amorphous In-Ga-Zn oxide (In:Ga:Zn = 1:2:1), O atom (neighbours Ga at 1.86 Å (which has 3 O), Ga at 1.99 Å (6 O), In at 2.11 Å (6 O), In at 2.57 Å (5 O); 2.87 Å from the defect) at an O vacancy with one H 2.0 Å away (charge 0; as H on metal; the missing O was bonded to 2 Ga and 1 Zn; the metals nearest to the vacant site are Ga at 1.6 Å, Zn at 2.1 Å, Ga at 2.3 Å, Ga at 3.1 Å and Zn at 3.1 Å) by LAK on r2SCAN geometries (remark: a learned potential made the glass; this form is never the stable one in HSE06) => s-projected atomic spin population (PAW sphere) 0.005 electrons, p contribution to the atom's net spin in its projector augmented-wave (PAW) sphere 0.060 electrons
unmodified rhodium (111), ordered monolayer of the sulfonic acid C18H38O3S (R-SO3H → RSO3* + ½ H2, R = octadecyl), areal density 3.22 nm⁻², 1-molecule supercell by optB88-vdW on rev-vdW-DF2 geometries (remark: not checked against measurements; noisy by about 0.05 eV) => WF of the uncoated surface 5.46 eV
HfZrO4 (Pc), S on O's site, on the O site with 2 Hf + 1 Zr neighbours at a mean 2.11 Å, net spin 0 μB at charge +4 and 1 μB at charge +3, in a metastable form at charge +4 by DD-r2SCAN (remark: it has rearranged away from the named sites; one charge is never the lowest (negative U); such values missed their lab check) => emission FWHM at 0 K for electron capture in charge state +4 0.57 eV
hexagonal La2O3 (P-3m1), Hf on La's site next to Y on La's site, charge 0, spin 1/2, about C1 symmetry, nucleus: La with 7 O at 2.34 to 2.67 Å, 6.59 Å from the atom with the most spin by PBEsol on HSE06 geometries => spin density integrated over the atom's Voronoi cell 0.008 electrons
InSb (space group F-43m) doped with 4.5×10²⁰ cm⁻³ Be occupying 3.12% of the In sublattice, periodically arranged neutral impurities, cell dimensions from r2SCAN+rVV10 for the undoped crystal, no spin-orbit interaction by HSE06 on r2SCAN geometries (remark: not checked against measurements) => depth of the Fermi level below the VBM (pristine host, same hole density, compensating jellium) 0.205 eV
the gas-phase dissociative electron attachment e⁻ + AsMe2(OSiMe3) → AsMe2⁻ + OSiMe3 by ωB97M-V//ωB97X-D3(BJ) (remark: not checked against measurements) => 0 K thermochemical limit for the reaction 3.09 eV
a Ge dangling bond (backed by two Si and one Ge) with added Cl near the interface of SiO2 on relaxed Si0.25Ge0.75(001), 0.9 Å into the Si0.25Ge0.75 from interface 1 by HSE (remark: one site in one model) => integrated spin density in charge state 0 0.00 Bohr magnetons, Cl–Ge bond length, the shortest bond of the Cl atom, in charge state 0 2.180 Å, IAO-based partial atomic charge on Cl at total charge 0 -0.28 e
suspended 6-cation-layer-thick TiO2 membrane cut parallel to the (101) plane of anatase (I41/amd), 2×1 cell, bare, doped with 2 N for O and 1 O vacancy per 39 Å² cell, dopants in the middle layers by r2SCAN+rVV10 (remark: not checked against measurements) => dopant-induced mean bond-vector change of cation layer 1 (counted from each surface and averaged over both faces) 0.01 Å, dopant-induced mean bond-vector change of cation layer 2 (counted from each surface and averaged over both faces) 0.05 Å, dopant-induced mean bond-vector change of cation layer 3 (counted from each surface and averaged over both faces) 0.30 Å
gaseous LaI2(OH), name: hydroxodiiodolanthanum by binary-encounter-Bethe (BEB) theory on G0W0 levels//ωB97X-D3(BJ) (remark: not checked against measurements) => total electron-impact ionization cross section at 70 eV 19.0 Å², total electron-impact ionization cross section at 100 eV 17.6 Å², total electron-impact ionization cross section at 200 eV 13.0 Å², total electron-impact ionization cross section at 500 eV 7.28 Å², total electron-impact ionization cross section at 1000 eV 4.33 Å²
clean monoclinic ZrO2(-111) slab, surface Zr atom (bonded to 5 O, and to F of the adsorbate; 1.0 Å below the adsorbate-free surface's top heavy atom) beside the adsorbed product of the step WF5* → WF4* + F* (earlier: WF6 dissociates at its bond to F), adsorbed at a surface density of 0.75 × 10¹⁴ per cm² by r2SCAN+rVV10 (remark: the product may have lower forms) => Zr-O bond length (min) 2.00 Å, Zr-O bond length (max) 2.20 Å, d(Zr–F_ads) 2.12 Å
GaAl3P4 (P-43m), Co on Ga's site, an ordered alloy by HSE (remark: less sure for a partly filled d or f shell; this method missed its lab check) => transition level ε(0/−) measured from the VBM 0.32 eV, transition level ε(0/−) measured down from the CBM 1.98 eV
aluminum nitride, Be–H complex (Be_Al–H_i), most stable configuration of each charge state by r²SCAN (remark: the pair may not be bound; not checked against measurements) => transition level ε(0/2−) measured from the VBM 3.80 eV, rate of change with pressure of E_T − E_V for the (0/-2) level 2 meV/GPa, d[E_C − ε(0/-2)]/dP 40 meV/GPa